Zn17Dy2 (No. 194) was studied in r²SCAN, where its worst-axis ρ0λ equals 21.7 ×10⁻¹⁶ Ω m². Within r²SCAN, FeCuAl2 (P4/mmm) is found to have a real permittivity ε′ at 633 nm of -4.3 and an imaginary part of the dielectric function at 633 nm of 19.